Simulation summary

According to HSEsol, a S-for-Se substitution (S_Se) (next to 3 Pd) in PtPd2Te4Se2 in Cm, monoclinic (1 in 6) (remark: doubtful: the average over energy may be far from the value at the Fermi level itself, and can even change the other way) has a density of states within about 0.4 eV of the Fermi level of 0.265 states/eV per atom.

According to PET-MAD-S 1.6 (machine-learned potential), the neutral Pd self-interstitial (Pd_i) in HfPd5Zn in P4/mmm, tetragonal (28-atom cell, from the pure elements) has a formation energy of 0.01 eV.

At the r2SCAN meta-GGA level, a neutral Ga-on-B antisite (site 1 of 2) in GaBAs2 in Fmm2 (32-atom cell) shows a calculated widest gap near the Fermi level of 0.836 eV and a calculated gap between filled and empty levels of 0.836 eV.

At the DFT (PBEsol) level, the (110) surface of TaRh2Al in P4/mmm (8.1 Å film) shows a calculated band gap of 0.00 eV.

At the DFT (PBEsol) level, a (100) film of CaFeNiAs2 (about 8 Å thick, with Sb for the outermost As) shows a mean distance to the nearest neighbour of 2.433 Å, a height between the outermost atoms of 7.105 Å and a distance from a replaced site to the nearest atom of the rest of the film of 2.491 Å.

According to MS-B86bl, a S-for-C substitution (S_C) in Ta2CN in P-6m2, hexagonal (1 in 8) (remark: doubtful: it includes the strain energy of another functional's geometry) has a substitution energy of -0.77 eV.

According to r2SCAN meta-GGA, a neutral Y vacancy (next to 3 Ga and 5 Zn) in Y4Zn3Ga in R-3m (32-atom cell, from the pure elements) has a formation energy of 2.33 eV.

At the SevenNet-0+D3(BJ) (machine-learned potential) level, La4N2O3 in C2/m, monoclinic shows a formation energy of -2.53 eV/atom.

According to DFT (PBEsol), CoFeNiO4 in Imma, orthorhombic (remark: doubtful) has a lattice constant a of 5.673 Å, a lattice constant b of 5.717 Å and a lattice constant c of 8.123 Å.

At the PET-OMat-S (machine-learned potential) level, a Li-for-Pd substitution (Li_Pd) in ErPdCu4 in F-43m, cubic (1 in 4) shows a substitution energy of 1.02 eV.

At the MACE-MPA-0 (machine-learned potential) level, SnPbHgO2Cl2 in Cm, monoclinic shows a shear modulus (Hill average) of 10.31 GPa, a Young's modulus (Hill average) of 26.98 GPa, a highest zone-centre vibration of the computed cell of 498.1 cm⁻¹, a Poisson's ratio (Hill average) of 0.308, a longitudinal speed of sound in a polycrystal of 2.382 km/s and a transverse speed of sound in a polycrystal of 1.254 km/s.

At the r2SCAN+rVV10 level, a neutral Se monovacancy (V_Se) in LiCuIn2Se4 in I-42m, tetragonal (32-atom cell, from the pure elements) shows a formation energy of 2.69 eV.